Calculated properties

Ca2LaTaO6 (C2/m, No. 12), (010) facet, 11.7 Å film / PBEsol / γ_surf: 0.90 J/m^2
BaIr4Si4 (I4/m, No. 87), (001) facet, 4.1 Å film / LDA (remark: doubtful: it includes the strain energy of another functional's geometry) / γ_surf: 1.91 J/m^2
NiCu5 (P-3m1, No. 164), (11-20) facet, 5.0 Å film / r2SCAN / γ_surf: 1.98 J/m^2
Ti2InN MAX phase, (10-10) facet, 13.2 Å film / SevenNet-l3i5 (machine-learned potential) / γ_surf: 1.43 J/m^2
Au5Ag (Cmmm), (010) surface, 12.4 Å film / PET-MAD-S 1.6 (machine-learned potential) / γ_surf: 1.02 J/m^2
YZn2Ga2 (I4/mmm, No. 139), (100) facet, 6.1 Å film / PBEsol (remark: doubtful: the cells may differ in a second way, such as a distortion that only some of them made, so their differences needn't come from the stated change) / γ_surf: 1.23 J/m^2
Cu2CdGeS3Se (Cm, No. 8), (010) facet, 7.8 Å film / r2SCAN+rVV10 / γ_surf: 0.74 J/m^2
Ti2Ag (I4/mmm), (101) surface, 8.4 Å film / LDA (remark: doubtful: it includes the strain energy of another functional's geometry) / γ_surf: 2.32 J/m^2
MnFe4Ni (Amm2), (010) surface, 5.7 Å film / LDA (remark: doubtful: it includes the strain energy of another functional's geometry) / γ_surf: 3.24 J/m^2
In3Te (Pnma, No. 62), (001) facet, 12.9 Å film / HSE06 (remark: doubtful: it includes the strain energy of another functional's geometry) / γ_surf: 0.23 J/m^2
HgP2 (Cm, No. 8), (11-20) facet, 6.7 Å film / PBEsol / γ_surf: 0.40 J/m^2
PbMn2O6 (P-31m, No. 162), (11-20) facet, 4.9 Å film / LDA (remark: not the ground state; doubtful: it includes the strain energy of another functional's geometry) / γ_surf: 0.94 J/m^2
BeZn4S5 (R3m, No. 160), (11-20) facet, 5.6 Å film / PBEsol / γ_surf: 0.55 J/m^2
TiPd4 (I4/m), (110) surface, 4.4 Å film / r2SCAN+SOC / γ_surf: 1.92 J/m^2
Hg2ZnTe3 (P3m1), (11-20) surface, 6.7 Å film / PBEsol / γ_surf: 0.21 J/m^2
GaAl2As3 (P3m1, No. 156), (11-20) facet, 8.0 Å film / r2SCAN / γ_surf: 0.81 J/m^2